DFT results

Compound & Case & Theory & Remark & Result \\
\hline
decomposition step of surface-bound cyclic CH2CH2CH2CH2CH2CH2 to cyclic CH2CH2CH2CH2CH2CH plus adsorbed H on Al/Ru-terminated RuAl(110) & - & RPBE//rev-vdW-DF2 & the reactant is unbound in this method, so this means little & activation energy (Ea) relative to the adsorbed reactant state 0.93 eV \\
the reaction Rh(CH2CHCHCH2)(Cp)* → Rh(CH2CHCHCH2)* + (Cp)* on Rh(111) precovered with 5.7 NH per nm² & 1.57 nm² cell & RPBE//rev-vdW-DF2 & an adsorbate's ring lies on the surface, and has nearly left its metal; an adsorbed state may be short-lived; the reactant is unbound in this method, so this means little & activation energy (Ea) relative to the adsorbed reactant state 0.06 eV \\
reaction Ru(dmbd)(CO)3* → Ru(dmbd)(CO)2* + CO* on Ru(0001) precovered with 3.8 NH per nm² & 1.59 nm² cell, dmbd: 2,3-dimethylbutadiene & RPBE//rev-vdW-DF2 & a ligand is bound by another atom than usual & activation energy (Ea) relative to the adsorbed reactant state 0.19 eV \\
the reaction SiH3N(C(CH3)(NCH3))(CH3)* → Me-amd* + SiH3* on Ni/Si-terminated NiSi(010) (axes b < a < c) & Me-amd: N,N'-dimethylacetamidinate & rev-vdW-DF2 & this method missed its lab check; it probably has a faster way to split & activation energy (Ea) relative to the adsorbed reactant state 0.39 eV; energy of the activated complex relative to the reactant in the gas phase -1.71 eV \\
the reaction O2* → 2 O* on Ir(211) precovered with 1.6 hfac per nm² & 1.82 nm² cell, hfac: hexafluoroacetylacetonate & RPBE//rev-vdW-DF2 & - & activation energy (Ea) relative to the adsorbed reactant state 0.01 eV; Ea of the reverse step, with the products adsorbed apart as the reference 2.08 eV \\
reaction Co(CH3CH(CH3)NCHCNCH(CH3)CH3)(iPr-dad)* → Co(iPr-dad)* + CH3CH(CH3)NCHCNCH(CH3)CH3* on Co/Si-terminated CoSi2(110) & iPr-dad: 1,4-diisopropyl-1,4-diazabutadiene & optB88-vdW//rev-vdW-DF2 & the same calculation in rev-vdW-DF2 missed its lab check & activation energy (Ea) relative to the adsorbed reactant state 1.01 eV \\
CH2NCH2(ads) → CH2NCH(ads) + H(ads) on Al-terminated Ni2Al3(10-11) & - & r2SCAN+rVV10//rev-vdW-DF2 & the same calculation in rev-vdW-DF2 missed its lab check & activation energy (Ea) relative to the adsorbed reactant state 0.73 eV \\
the reaction Mo(CH2CHCH2)Cp(CO)2* → Mo(cyclo[CCHCHCHCH])(CH2CHCH2)(CO)2* + H* on Mo(110) precovered with 4.6 NH per nm² & 1.75 nm² cell & rev-vdW-DF2 & this method missed its lab check on clean surfaces' barriers; the barrier may be too high, as the path starts above the reactants' lowest state & activation energy (Ea) relative to the adsorbed reactant state 1.51 eV; energy of the activated complex relative to the reactant in the gas phase -3.27 eV; ΔETS relative to the clean surface (gas-phase reference for both) 0.95 eV \\